Calculated properties

HSE06 (VASP, free layers: 2, k points: 12, layers: 4) run on O/Ag(111) at +2% strain finished: E_ads(O) at 1/4 ML = 0.0559 eV, work function at 1/4 ML relative to the clean surface = 1.36 eV
PET-MAD (a learned potential) run on a Σ3 twist (110) grain boundary in Cu with O for its roomy atom finished: E_seg per defect = -0.367 eV, excess volume per unit grain boundary area = 0.739 Å
r²SCAN run on a Σ9(114) grain boundary in Cu with C in hole 1 and C in hole 2 finished: E_seg per defect = -0.15 eV, GB energy = 0.555 J/m², excess volume per unit grain boundary area = 0.572 Å
PET-MAD (a learned potential) run on O jump along Ge–CH2–Si(IV) (substitutional Ge at one Si(IV) site and CH2 at the O site) in -2.1%-strained amorphous SiO2 (model B, across 24: Si–O–Si = 135°) finished: energy difference for the hop (final minus initial) = -0.589 eV, E_mig = 1.95 eV